ZnSeO4 in I-4; DFT (r2SCAN); field gradient Vzz (Zn): 2.26 ×10²¹ V/m²; field gradient's asymmetry (Zn): 0.00; quadrupole coupling size (Zn): 6.66 MHz; highest NQR line (Zn): 2.00 MHz; field gradient Vzz (Se): -0.85 ×10²¹ V/m²; field gradient's asymmetry (Se): 0.00
Mg9In4 in I4/m; DFT (r2SCAN); field gradient Vzz (In): 3.93 ×10²¹ V/m²; field gradient's asymmetry (In): 0.77; quadrupole coupling size (In): 73.4 MHz; highest NQR line (In): 11.6 MHz